DFT results

monoclinic HfO2 (space group P21/c), Re on Hf's site, net spin 2 μB at charge -1 and 3 μB at charge -2 by r2SCAN (remark: a lower electronic state was found; one charge is never the lowest (negative U); the spin is unsure; one vibration describes it poorly; such barriers missed their lab check, and real ones can be far lower) → classical barrier to electron trapping by the defect in charge state -1, from configuration-coordinate curves 1.05 eV